DFT results

K3MgCd2F9 [P-3m1] was studied in DFT (PBEsol) (remark: doubtful: the cell and its end members may not have kept one structure), where its energy of mixing from KMgF3 and KCdF3 in the Pm-3m structure equals 1.266 meV/atom.